Simulation summary

GGA-PBEsol gives the (100) surface of Mn3Al2B2 (Cmmm) (7.1 Å film) (remark: doubtful) a DOS within ~0.2 eV of E$_{F}$ of 0.634 states/eV per atom and a highest spin magnetic moment among all atomic sites of 3.614 μB. GGA-PBEsol gives a (100)-oriented monoclinic AlAg surface (C2/m, monoclinic) (8.2 Å slab) (remark: doubtful) a DOS within ~0.2 eV of E$_{F}$ of 0.328 states/eV per atom.